crystal & symmetry & case & theory & result \\
\hline
La$_2$Ni$_2$SnSiN$_2$ & P4mm, tetragonal & superlattice, 1/1 stacking & r²SCAN+rVV10 & calculated VBM–CBM gap 0.00 eV \\
SrLiSbTe$_3$ & P2$_1$/m, monoclinic & - & r2SCAN & formation energy per atom -0.97 eV per atom \\